Crystal, Functional, Remark, Result
"CuGaTe2 (110) (I-42d)/CsS (101) (Immm) heterojunction, lattice match 2", r²SCAN+rVV10 with HSE06 band edges, -, hole barrier from the film into the substrate 0.417 eV; electron barrier from the substrate into the film -1.09 eV
PtSe2 (0001) (P-3m1) on top of BN (0001) (P6_3/mmc), r²SCAN+rVV10 with HSE06 band edges, this method failed a lab check: a barrier's change between two metals on one substrate, electron injection barrier 3.61 eV; hole injection barrier 1.91 eV
Cmcm Ca3VN3(010) on P63/mmc MoSe2(0001), r²SCAN+rVV10 with HSE06 band edges, -, hole barrier from the film into the substrate 0.431 eV; electron barrier from the substrate into the film 0.937 eV
"Ag (100) (Fm-3m) on top of Bi4Si3O12 (100) (I-43d), lattice match 4", r²SCAN+rVV10 with HSE06 band edges, this method failed a lab check: a barrier's change between two metals on one substrate, electron injection barrier 1.82 eV; hole injection barrier 3.01 eV